First-principles data

## Al₄Sb₂O₉ (space group R-3, #148)
HSE06 results
calculated minimum direct band gap: 5.00 eV
calculated band gap including spin-orbit coupling: 4.27 eV

## Ra₂TlN (space group Cmcm, #63)
r2SCAN+rVV10 results
mean atomic volume: 32.1 Å³ per atom

## HfZnAl₂ (space group P3₁21, #152)
phonons alone in r2SCAN, at 300 K results
electron λ_mfp (300 K, r2SCAN): 21.8 nm

## Pb₂CdTeO₆ (space group R-3, #148)
r²SCAN results
remark: without LO-TO splitting
top zone-centre optical mode: 701 cm^-1

## Li₄Zn(CN₂)C (space group P-6m2, #187), element: C
r2SCAN, with a core hole results
mean C 1s core-level binding energy from core-hole calculations: 285.27 eV
site-to-site spread in C 1s binding energy (max − min): 4.79 eV

## HfZr₂N₄ (space group R-3m, #166)
r2SCAN+rVV10 results
remark: without LO-TO splitting
top zone-centre optical mode: 697 cm^-1

## HfSBr2 (space group Immm)
HSE06 results
calculated minimum direct band gap: 1.53 eV

## Cs₄CaMg₃F₁₂ (space group R-3m, #166)
r²SCAN results
calculated band gap E_g: 7.98 eV

## NaAlS₂ (space group I-4m2, #119)
r²SCAN results
E_form: -1.34 eV/atom

## K2TeSe2 (space group Imm2)
r²SCAN results
density ρ: 3.81 g/cm^3
decomposition energy ΔE_d (compound minus competing phases): 21 meV/atom
cohesive energy E_c: 2.76 eV/atom

## K₅BiWO₄ (space group P2₁, #4)
r²SCAN results
E_form: -1.69 eV/atom

## elpasolite cesium sodium scandium chloride
r²SCAN results
r2SCAN high-frequency relative permittivity: 2.85